DFT results

compound & symmetry & system & functional & surface energy [J/m²] \\
\hline
Nb$_3$B$_2$ & #127 & (301) surface & DFT (r2SCAN) & 3.22 \\